CCHCH2CCCHCHC(ads) → CCHCHCCCH2CC(ads) + H(ads) on the Ir(211) surface
functional: r2SCAN+rVV10//rev-vdW-DF2
remark: not checked against measurements
reaction energy at infinite separation of the adsorbed species: 0.20 eV

gaseous Fe(CO)3(OH2), name: aquatricarbonyliron
functional: B2GP-PLYP-D3(BJ)//ωB97X-D3(BJ)
remark: not checked against measurements; the double hybrid and the other functionals disagree; a ground state's spin is unsure; spin-contaminated; an electronic state is unsure
VDE (anion optimizes to a loose complex of fragments): 1.65 eV

the reaction Mo(Cp)* → Mo* + (Cp)* on Si-terminated Mo3Si(110)
functional: rev-vdW-DF2
remark: this method missed its lab check
forward barrier Ea,fwd, referenced to the adsorbed reactant: 2.56 eV

an isolated pair of neutral Se and Br atoms, lowest electronic state found, relative to the separate atoms
functional: scalar-relativistic ωB97M-V
remark: not checked against measurements
energy relative to the separated atoms at R = 1.3 Å: 40.48 eV
energy relative to the separated atoms at R = 1.4 Å: 25.44 eV
energy relative to the separated atoms at R = 1.5 Å: 15.32 eV
energy relative to the separated atoms at R = 1.6 Å: 8.583 eV
energy relative to the separated atoms at R = 1.8 Å: 1.314 eV
energy relative to the separated atoms at R = 2 Å: -1.522 eV

hydroxylated m-ZrO2(-111) with 4.5 bridging OH/nm², bis(ethylcyclopentadienyl)ruthenium adsorbed on a full inhibitor layer of bis(dimethylamino)dimethylsilane (bound by SiMe2(NMe2)2 + H* → SiC4H12N* + C2H7N; 2.3 per nm²), less one molecule per cell,, lateral cell area: 1.33 nm²
functional: optB88-vdW//r2SCAN+rVV10
remark: not checked against measurements
adsorption energy for molecular (undissociated) adsorption, negative if favourable: -1.40 eV

tetragonal P42/nmc HfO2 with Cd substituting 9.38% of the cation sites and charge-compensating vacancies on 4.69% of the O sites, σ = 0, single SQS configuration, Hf29Cd3O61
functional: r²SCAN
remark: the same calculation in r2SCAN+rVV10 missed its lab check; the tetragonal cell is distorted, and is tetragonal only on average; linear only in small fields
mean static dielectric constant at fixed strain: 29.6
lowest principal static κ at fixed strain: 24.0
intermediate principal static dielectric constant (strain-clamped): 29.0
maximum principal value of the clamped static dielectric tensor (constant strain): 35.8

gas-phase dissociation SnF4(NCMe)⁻ (in loosely held pieces) → SnF3(NCMe)⁻ (as loosely held pieces) + F, NCMe: acetonitrile
functional: ωB97M-V//ωB97X-D3(BJ)
remark: not checked against measurements
0 K dissociation energy: 2.74 eV

surface-bound MoO2Cl2 on (10-11)-oriented hexagonal MoSi2 with silicon termination
functional: rev-vdW-DF2
max. Mo-O bond length (adsorbate): 1.95 angstrom